r2SCAN ΔSCF on r2SCAN+rVV10 geometries run on bare Cu(111), surface Cu atom (bonded to 9 Cu, and to Zr of the adsorbate; 0.1 Å above the adsorbate-free surface's top heavy atom) beside intact adsorbed Zr(NMe2)4, coverage 0.67 per nm² (remark: its lab check passed, but had no case like this) finished: Cu 2p3/2 binding energy (referenced to the Fermi level, calibrated to one measured line) = 932.64 eV, Cu 2p3/2 BE shift from the substrate signal = -0.17 eV, Cu 2p3/2 XPS shift due to initial-state effects, measured from the substrate's own peak = -0.24 eV, final-state contribution to the Cu 2p3/2 core-level shift relative to the substrate peak = 0.07 eV